DFT results

crystal & symmetry & system & functional & remark & result \\
\hline
Hf2BN & Cmcm & - & mBEEF & - & electronic density of states near the Fermi level (within about 0.2 eV) 0.272 states/eV per atom \\
CePd2Ge2 & I4/mmm & In substituting for Ge, 25% In & r2SCAN & - & net spin magnetisation per cell 1.824 μB; largest on-site spin moment 0.770 μB \\
Co2NiAgAl4 & C2/m & Zn on the Co site (ZnCo), 1 of 8 replaced & SevenNet-l3i5 (machine-learned potential) & doubtful: it relaxed to a cell whose proportions differ from the given one's by over 8% & substitution energy 1.44 eV \\
Mg2Ge2Sb3As & C2 & - & mBEEF & - & direction-averaged hole mass mh (harmonic mean) 0.141 mₑ \\
BeHg3Te4 & P-43m & - & SevenNet-0 (machine-learned potential) & - & bulk modulus K 36 GPa \\
CrHg5O6 & C2/c & neutral Hg vacancy (VHg) (site 2 of 3), 24-atom supercell, elemental reference states & HSE06 & - & formation energy E_f 1.37 eV \\
CaCu4Zn2 (101) & I4/mmm & thickness t = 11.7 Å & HSE06 & - & vacuum work function 4.29 eV \\
Ta2NbRu2Cu & P4mm & - & PBEsol & without LO-TO splitting & highest-frequency Γ mode without LO–TO splitting 214 1/cm \\